Simulation summary

HSE06 gives wurtzite Al<sub>0.83</sub>Sc<sub>0.17</sub>N alloyed with In at 16.7% of the cation sites (σ = 0, single SQS configuration, Al<sub>32</sub>Sc<sub>8</sub>In<sub>8</sub>N<sub>48</sub>) (remark: this method missed its lab check) a calculated E<sub>g</sub> (counting any defect levels) of 3.99 eV.